Calculated properties

compound & symmetry & case & method & volume [Å³/atom] \\
\hline
hexagonal ordered W$_{0.4}$Mo$_{0.6}$C & P$\bar{6}$m2 & - & MACE-MPA-0 (machine-learned potential) & 10.3 \\
orthorhombic NbTiGe$_2$Si$_2$ & F222 & - & r2SCAN+SOC & 15.1 \\
trigonal Zn$_2$Au$_2$CaSr & P$\bar{3}$m1 & - & SevenNet-0 (machine-learned potential) & 23.8 \\
Ag2Rh5 & I4/mmm & +1% uniaxial strain along [001] & r2SCAN+D3(BJ)-ATM & 14.6 \\